When Tc3GaO12 (R3) (non-spin-polarized) is calculated with DFT-r2SCAN, the bulk elastic modulus is 66 GPa. When Ni2Sr2KO6 (I4/mmm) is calculated with r²SCAN+U, the ΔHf is -1.75 eV/atom. We ran DFT-r2SCAN on the (11-21) surface of Nb7S8 (P3m1) and found that its surface energy is 1.07 J/m². We ran a test of r²SCAN's magnetic order (no splitting calculated) on ZrMnO4 (I41md) (remark: not an altermagnet) and found that its mean AM spin splitting at the HSE06 level is 0.000 eV. When the (1 0 3) surface of Pt4Ni3 (I4/mmm) is calculated with DFT-r2SCAN, the surface energy is 2.08 J/m². We ran r²SCAN+DMFT at 600 K with a fixed double counting on Cr9Te (P-3m1) (double counting: fixed, bands: r2scan, kelvin: 600) and found that its share of the density of states projected onto magnetic ions at the poorer gap edge in dynamical mean-field theory (0 if there is no gap or a wide band sets it) is 0.00 % and its mean long-time local moment on chromium in dynamical mean-field theory is 0.21 μ_B. We ran r²SCAN+rVV10 on NdFrPo2 (P63/mmc) (remark: 4f moments left out) and found that its net spin moment is 0.00 Bohr magnetons per atom. When Cs3Sb2Br6Cl3 (P-3m1) is calculated with r²SCAN+rVV10, the ΔHf is -1.47 eV/atom.